Simulation summary

PBEsol predicts that the band of the skeletal bend at N bonded to two C and Hf (mixed with the skeletal bend at Hf bonded to five N; the lower in wavenumber of 2 such; one mode per cell) at the reacting site after the step N-H* + Hf(NEtMe)4 → N-Hf(NEtMe)3* + HNEtMe on α-cristobalite SiO2(101) with 4.9 NH2 per nm² (1.6 nm² cell) (remark: such values missed their lab check in r2SCAN+rVV10; one of several forms of this termination; the product may have lower forms; less sure, as it couples to atoms that were held) has a harmonic wavenumber of 332 cm-1.
PBEsol gives the band of the bend of SiH bonded to four Si (2 modes per cell) at the reacting site after the step SiH3CH3(g) → SiH2CH3* + H* (at an adatom and the nearest rest atom (bare Si and bare Si)) on clean Si(111)-2×2 with adatoms (supercell cross-section 1.5 nm²) (remark: the product may have lower forms) a harmonic wavenumber (intensity-weighted mean) of 542 cm-1.